Simulation summary

RuAsSe [#4] / HSE06 / calculated Eg^dir: 1.92 eV
AuSbTe [#12], (111) surface / r2SCAN+rVV10 / work function φ: 4.6 eV
MnRhBi3 [Cmmm] / r2SCAN+rVV10 / net magnetization: 0.0 μ_B/atom
MgAs4 [#92] / r2SCAN / bulk modulus: 49 GPa
ThScRu4 [#216] / r2SCAN / formation energy: -0.3 eV/atom
marcasite-type RuTe2 / Boltzmann transport with scattering in proportion to the density of states (r2SCAN's bands fitted to HSE06's, with spin-orbit coupling) / n-type Seebeck coefficient S (n = 10²¹ cm⁻³, T = 600 K, τ⁻¹ ∝ DOS): -70 μV/K / Seebeck coefficient α with DOS-proportional scattering at a p-type doping level of 10²¹ cm⁻³ and 600 K: -13 μV/K
TlAuS [#63] / G0W0 from r2SCAN (with r2SCAN's spin-orbit coupling added) / calculated Eg^dir (G0W0+SOC): 1.15 eV / calculated difference between the direct and fundamental band gaps (G0W0+SOC): 0.03 eV
Fe2PtO5 [#15], double counting: following, bands: pbesol, kelvin: 600, wavelength: 633 / PBEsol+DMFT at 600 K with no U on the anions / energy gap of the paramagnetic state in the DFT+DMFT calculation of optical properties: 1.1 eV / 633 nm optical reflectivity within DMFT: 26 % / absorption coefficient at a wavelength of 633 nm from dynamical mean-field theory: 12.2 per μm / photon energy at α = 5 × 10⁴ cm⁻¹ for an insulator in DMFT: 1.7 eV / α_sol (200 nm film, DMFT): 59 %
Sn7GeO16 [#71], (110) surface / r2SCAN / surface energy γ: 1.4 J/m²
Li2ZnTiO4 [#121] / r2SCAN+U / calculated energy gap: 4.3 eV
ZnBe26O27 [#216], (110) surface / r2SCAN / surface energy γ: 1.5 J/m²
CdZnAsI [#33] / r2SCAN+rVV10 / formation energy: -0.4 eV/atom
NiCr2O7 [#14], (001) surface / r2SCAN+U / ionization potential (IP): 8.4 eV
Zn4Si10O23F2 [#5] / r2SCAN, of the electrons alone, at long wavelengths / birefringence Δn: 0.035 / refr. index: 1.532
A15 Ta3Sb / r2SCAN / shear modulus G: 92 GPa / elastic modulus (E): 238 GPa
Ca4TlPb3 [#123] / r2SCAN / C* value in CIELAB colour space: 27 / b* value: 27 / minimum ħω_p over polarizations: 6.13 eV / ratio of the two largest principal plasma energies (smaller/larger): 1 / Q_LSP (−ε′/ε″) at 800 nm: 2.66 / polarization contrast in reflectance at 800 nm: 0 points